Calculated properties

DFT-PBE run on tetragonal NiCuAl in I4mm, tetragonal, +2% equibiaxial strain in (100) finished: cell volume per atom = 12.3 Å³/atom
vdW-DF2 run on tetragonal Ba3ZrTi2O9 in P4mm, tetragonal, pressure: 5 GPa (remark: doubtful) finished: harmonic mean of the directional hole effective masses = 1.237 m0
rSCAN run on bismuth trisulfide (Bi2S3), nanosheet finished: electron affinity = 5.33 eV
DFT-PBEsol run on monoclinic ScCu3In2O6 in C2/m, monoclinic, -1.2% equibiaxial strain in (001) finished: unit-cell edge length a = 16.86 angstrom, unit cell dimension b = 3.235 angstrom, cell length c = 6.066 angstrom, mass density = 5.911 g/cm³, average nearest-neighbor distance = 1.904 angstrom, d_min(Cu–first shell) = 1.818 angstrom